Calculated properties

rhombohedral Au1 Sn2 Te1 [R3m]; r²SCAN+rVV10; Re(ε) at 633 nm: -20; ε″(633 nm): 27